At the DFT-PBE level, the (001) surface of rock-salt PbSe (Fm-3m) (9.3 Å film) shows a calculated bandgap energy of 0.81 eV. Experimentally, bulk PbSe (Fm-3m) has a band gap of 0.28 eV (direct).